Calculated properties

With Boltzmann equation in r²SCAN, we obtain for Zn2PtO4 [P4122] (temperature: 300) a directionally averaged lattice contribution to the thermal conductivity at 300 K (DFT, r2SCAN) of 19.3 W/(m K), a lattice contribution to the thermal conductivity along the least conducting axis at 300 K, calculated by solving the BTE with the r²SCAN functional of 18.55 W/(m K), a κL anisotropy (max/min) at 300 K from the r²SCAN phonon BTE of 1.12, a mean relative phonon linewidth at 300 K (BTE, r2SCAN) of 1.46 % and a relative coherence contribution to the lattice thermal conductivity at 300 K (BTE, r2SCAN) of 1.81 %.
Calculations on ZrPtGe [F-43m, No. 216] (temperature: 300) with Boltzmann equation in r²SCAN yield a directionally averaged lattice contribution to the thermal conductivity at 300 K (DFT, r2SCAN) of 14.3 W/(m K), a lattice contribution to the thermal conductivity along the least conducting axis at 300 K, calculated by solving the BTE with the r²SCAN functional of 14.34 W/(m K), a κL anisotropy (max/min) at 300 K from the r²SCAN phonon BTE of 1.00, a mean relative phonon linewidth at 300 K (BTE, r2SCAN) of 0.45 % and a relative coherence contribution to the lattice thermal conductivity at 300 K (BTE, r2SCAN) of 0.64 %.
Calculations on IrPS [Pca21, No. 29] (temperature: 300) with Boltzmann equation in r²SCAN yield a directionally averaged lattice contribution to the thermal conductivity at 300 K (DFT, r2SCAN) of 50.4 W/(m K), a lattice contribution to the thermal conductivity along the least conducting axis at 300 K, calculated by solving the BTE with the r²SCAN functional of 45.07 W/(m K), a κL anisotropy (max/min) at 300 K from the r²SCAN phonon BTE of 1.19, a mean relative phonon linewidth at 300 K (BTE, r2SCAN) of 0.21 % and a relative coherence contribution to the lattice thermal conductivity at 300 K (BTE, r2SCAN) of 0.13 %.
Calculations on YZr2Co2NiSb3 [P3m1, No. 156] (temperature: 300) with Boltzmann equation in r²SCAN yield a directionally averaged lattice contribution to the thermal conductivity at 300 K (DFT, r2SCAN) of 11.6 W/(m K), a lattice contribution to the thermal conductivity along the least conducting axis at 300 K, calculated by solving the BTE with the r²SCAN functional of 10.48 W/(m K), a κL anisotropy (max/min) at 300 K from the r²SCAN phonon BTE of 1.16, a mean relative phonon linewidth at 300 K (BTE, r2SCAN) of 0.52 % and a relative coherence contribution to the lattice thermal conductivity at 300 K (BTE, r2SCAN) of 1.89 %.
Calculations on MgGa2SiP4 [I-42m] (temperature: 300) with Boltzmann equation in r²SCAN yield a directionally averaged lattice contribution to the thermal conductivity at 300 K (DFT, r2SCAN) of 29.9 W/(m K), a lattice contribution to the thermal conductivity along the least conducting axis at 300 K, calculated by solving the BTE with the r²SCAN functional of 27.34 W/(m K), a κL anisotropy (max/min) at 300 K from the r²SCAN phonon BTE of 1.14, a mean relative phonon linewidth at 300 K (BTE, r2SCAN) of 0.65 % and a relative coherence contribution to the lattice thermal conductivity at 300 K (BTE, r2SCAN) of 0.47 %.
Calculations on SmRh3O6 [C2/m] (temperature: 300) with Boltzmann equation in r²SCAN yield a directionally averaged lattice contribution to the thermal conductivity at 300 K (DFT, r2SCAN) of 18.0 W/(m K), a lattice contribution to the thermal conductivity along the least conducting axis at 300 K, calculated by solving the BTE with the r²SCAN functional of 6.96 W/(m K), a κL anisotropy (max/min) at 300 K from the r²SCAN phonon BTE of 3.95, a mean relative phonon linewidth at 300 K (BTE, r2SCAN) of 0.80 % and a relative coherence contribution to the lattice thermal conductivity at 300 K (BTE, r2SCAN) of 1.68 %.
Calculations on BeSiF6 [R-3, No. 148] (temperature: 300) with Boltzmann equation in r²SCAN yield a directionally averaged lattice contribution to the thermal conductivity at 300 K (DFT, r2SCAN) of 4.9 W/(m K), a lattice contribution to the thermal conductivity along the least conducting axis at 300 K, calculated by solving the BTE with the r²SCAN functional of 4.39 W/(m K), a κL anisotropy (max/min) at 300 K from the r²SCAN phonon BTE of 1.32, a mean relative phonon linewidth at 300 K (BTE, r2SCAN) of 6.17 % and a relative coherence contribution to the lattice thermal conductivity at 300 K (BTE, r2SCAN) of 16.88 %.
With Boltzmann equation in r²SCAN, we obtain for ZrTiRu2Ir2Al2 [P-4m2, No. 115] (temperature: 300) a directionally averaged lattice contribution to the thermal conductivity at 300 K (DFT, r2SCAN) of 15.7 W/(m K), a lattice contribution to the thermal conductivity along the least conducting axis at 300 K, calculated by solving the BTE with the r²SCAN functional of 14.82 W/(m K), a κL anisotropy (max/min) at 300 K from the r²SCAN phonon BTE of 1.09, a mean relative phonon linewidth at 300 K (BTE, r2SCAN) of 0.40 % and a relative coherence contribution to the lattice thermal conductivity at 300 K (BTE, r2SCAN) of 1.00 %.
Calculations on BeB7As7Te [Pmm2, No. 25] (temperature: 300) with Boltzmann equation in r²SCAN yield a directionally averaged lattice contribution to the thermal conductivity at 300 K (DFT, r2SCAN) of 203.5 W/(m K), a lattice contribution to the thermal conductivity along the least conducting axis at 300 K, calculated by solving the BTE with the r²SCAN functional of 53.47 W/(m K), a κL anisotropy (max/min) at 300 K from the r²SCAN phonon BTE of 5.33, a mean relative phonon linewidth at 300 K (BTE, r2SCAN) of 0.08 % and a relative coherence contribution to the lattice thermal conductivity at 300 K (BTE, r2SCAN) of 0.04 %.
Calculations on ZnBe4Te5 [I-4, No. 82] (temperature: 300) with Boltzmann equation in r²SCAN yield a directionally averaged lattice contribution to the thermal conductivity at 300 K (DFT, r2SCAN) of 22.2 W/(m K), a lattice contribution to the thermal conductivity along the least conducting axis at 300 K, calculated by solving the BTE with the r²SCAN functional of 22.06 W/(m K), a κL anisotropy (max/min) at 300 K from the r²SCAN phonon BTE of 1.01, a mean relative phonon linewidth at 300 K (BTE, r2SCAN) of 0.50 % and a relative coherence contribution to the lattice thermal conductivity at 300 K (BTE, r2SCAN) of 0.00 %.
With Boltzmann equation in r²SCAN, we obtain for CuAl4As3Te2 [I-4m2, No. 119] (temperature: 300) a directionally averaged lattice contribution to the thermal conductivity at 300 K (DFT, r2SCAN) of 15.0 W/(m K), a lattice contribution to the thermal conductivity along the least conducting axis at 300 K, calculated by solving the BTE with the r²SCAN functional of 7.20 W/(m K), a κL anisotropy (max/min) at 300 K from the r²SCAN phonon BTE of 2.63, a mean relative phonon linewidth at 300 K (BTE, r2SCAN) of 0.52 % and a relative coherence contribution to the lattice thermal conductivity at 300 K (BTE, r2SCAN) of 0.53 %.
Calculations on Li3Lu6Ag3Mg20S32 [R32, No. 155] (temperature: 300) with Boltzmann equation in r²SCAN yield a directionally averaged lattice contribution to the thermal conductivity at 300 K (DFT, r2SCAN) of 1.37 W/(m K), a lattice contribution to the thermal conductivity along the least conducting axis at 300 K, calculated by solving the BTE with the r²SCAN functional of 1.29 W/(m K), a κL anisotropy (max/min) at 300 K from the r²SCAN phonon BTE of 1.18 and a mean relative phonon linewidth at 300 K (r2SCAN) of 4.9 %.